r²SCAN on r²SCAN+rVV10 geometries predicts that a surface Zn atom (bonded to 3 O, and to N of the adsorbate; 1.3 Å below the adsorbate-free surface's top heavy atom) beside reacted trisilylamine (split into H8NSi3 (on O and Zn) and H (on Zn)) on ZnO(0001) (wurtzite, hydroxylated, 5.6 bridging OH/nm²) (coverage 0.92 per nm²) (remark: the slab has an unscreened polarization field; other products may be lower) has a ground-state q_Bader(Zn) of 1.25 e and a Q_Bader of Zn (final state, incl. core-hole charge) of 1.83 e.
DFT-r2SCAN gives Zn on Ta's site in Ta (Im-3m) a Bader charge on Zn of -0.62 e, a Zn magnetic moment of 0 Bohr magnetons, a defect relaxation volume of -3.3 Å3 and a d_min(Zn-Ta) of 2.88 Å.
DFT-r2SCAN predicts that a Se antisite on the Zn site (Se_{Zn}) in zinc-blende ZnSe (F4̄3m) (charge +2, atom: Zn with 4 Se at 2.43 to 2.55 Å, 4.1 Å from the defect) has a Zn Bader charge q (ground state) of 0.80 e and a Bader charge difference Δq of Zn (defective minus pristine crystal) of 0.00 e.
DFT-r2SCAN gives a S-site vacancy (V_{S}) in zinc-blende ZnS (charge -2, atom: Zn with 1 Zn at 2.41 Å and 3 S at 2.44 to 2.72 Å, 1.9 Å from the defect) (remark: the vacancy's electrons may be shared out unevenly) a Zn Bader charge q (ground state) of 0.52 e and a Bader charge difference Δq of Zn (defective minus pristine crystal) of -0.42 e.